At the transition-state theory on r²SCAN+rVV10 level, the reaction Si-N + NH3 → Si-NH2 + H-N of one molecule with one Si-N bond in hydrogenated amorphous silicon carbon nitride (SiCN:H) with 39 at.% H (model composition Si36N22C28H54) (one 1.77 Å bond picked for low TS energy and forming Si–N–Si angles of 118° and 122°, with 3 N and 1 C on the attacked Si and 3 Si on the leaving N) (remark: not checked against measurements; the glass is a bond-switching model; rough, as the saddle's unstable mode wasn't resolved; no tunnelling or back reaction) shows a log10 prefactor (s⁻¹, incl. ZPE term, 900 °C) of 8.8.
According to transition-state theory on r²SCAN+rVV10, the reaction Si-O + HF → Si-F + H-O of one molecule with one Si-O bond in porous low-k organosilicate glass (SiCOH) with two methyl groups per three Si atoms (simulated as Si27C18O45H54) (one site picked for a low-lying TS, d(Si–O) = 1.62 Å, ∠Si–O–Si = 136°, attacked Si bound to 3 O + 1 C, leaving O to 2 Si) (remark: not checked against measurements; the glass is a bond-switching model; the highest of 2 saddles; no tunnelling or back reaction) has a log10 prefactor (s⁻¹, incl. ZPE term, 25 °C) of 12.8, a log₁₀ k (k in s⁻¹, from the reactant complex, 400 °C) of 4.0, a base-10 logarithm of the per-bond reaction rate in s⁻¹ under equilibrium with the gas phase (p = 1 bar, T = 400 °C) of 0.7, a log10 prefactor (s⁻¹, incl. ZPE term, 400 °C) of 12.3, a log₁₀ k (k in s⁻¹, from the reactant complex, 900 °C) of 7.4 and a base-10 logarithm of the per-bond reaction rate in s⁻¹ under equilibrium with the gas phase (p = 1 bar, T = 900 °C) of 2.7.